Calculated properties

With r²SCAN, we obtain for Mn4N3 (R-3m) a ΔEf of -0.50 eV per atom. Calculations on the Mg-Au-Al compound Mg3Au2Al5 (C2/c, No. 15) with r²SCAN yield a volume of 18.6 Å³/atom. With r²SCAN, we obtain for NiIrSn (P63/mmc) a net spin moment of 0.00 μB/atom. With r2SCAN+U+rVV10, we obtain for zirconium vanadium oxide (ZrV2O6) (Pbca, No. 61) a ΔEf of -2.90 eV per atom. Calculations on the Co-Ni-Pt compound Co6NiPt (P-6m2, No. 187) with r²SCAN yield a modulus of rigidity of 106 GPa and a Young's modulus of 276 GPa. With r2SCAN+DMFT at 600 K with U = 6.7 eV, J = 0.87 eV and a fixed double counting, paramagnetic, we obtain for ordered Hf0.5Ti0.5Fe2 (F-43m, No. 216) (u: 6.7, j: 0.87, double counting: fixed, bands: r2scan, kelvin: 600) a paramagnetic DMFT band gap of 0.0 eV, a largest persistent on-site moment along one axis in the paramagnetic DMFT solution of 0.86 μ_B and a largest instantaneous local magnetic moment along one axis from DMFT of 2.00 μ_B. Calculations on La3ZrN4 (I-43m) with r²SCAN yield a density of 7.07 g/cc, a formation energy ΔEcp relative to the most competing phases of 30 meV per atom, a cohesive energy of 6.20 eV per atom and a DOS(EF) of 0.24 per eV per atom. With r²SCAN, we obtain for the La-Mn-Ni compound LaMnNi2 (P4/mmm, No. 123) a largest site-resolved magnetic moment of 3.66 μ_B, a net magnetization of 0.03 T, a magnitude of the spin polarization at the Fermi level of 6 % and a ferromagnetic stabilization energy relative to the lowest competing magnetic order of -145 meV per magnetic atom. With r²SCAN, we obtain for zinc beryllium nitride (ZnBe2N2) (R-3m, No. 166) a modulus of rigidity of 50 GPa and a Young's modulus of 136 GPa. Calculations on FrNdMgPo3 (Cmcm) with r2SCAN+rVV10 yield a volume of 41.5 Å³/atom. Calculations on LaCmAu2 (Pmn2_1, No. 31) with r²SCAN yield a density of 12.29 g/cc, a formation energy ΔEcp relative to the most competing phases of 8 meV per atom, a cohesive energy of 4.49 eV per atom and a DOS(EF) of 0.63 per eV per atom. Calculations on a (11-20)-oriented surface of manganese iron germanide (MnFeGe) (P-3m1, No. 164) with r²SCAN yield an electron work function of 4.50 eV. With r²SCAN, we obtain for double perovskite Ca2ScOsO6 a modulus of rigidity of 90 GPa and a Young's modulus of 230 GPa. With r2SCAN+DMFT at 600 K with a fixed double counting, paramagnetic, we obtain for Y2Fe2GaGe2Si (P1, No. 1) (double counting: fixed, bands: r2scan, kelvin: 600) a paramagnetic DMFT band gap of 0.0 eV, a largest persistent on-site moment along one axis in the paramagnetic DMFT solution of 1.04 μ_B and a largest instantaneous local magnetic moment along one axis from DMFT of 1.98 μ_B. Calculations on ScF3 (scandium fluoride) (P-3m1, No. 164) with r²SCAN yield a modulus of rigidity of 49 GPa and a Young's modulus of 128 GPa. Calculations on lithium aluminum sulfide (Li3AlS2) (P-3m1, No. 164) with r²SCAN yield a volume of 17.2 Å³/atom.